Calculated properties

With GAM, we obtain for a neutral iridium vacancy (13-fold site) in Ti$_2$Ir$_6$B (P4/mmm) (36-atom simulation cell, with respect to the elemental phases) (remark: doubtful: it includes the strain energy of another functional's geometry) a defect formation energy of 2.42 eV.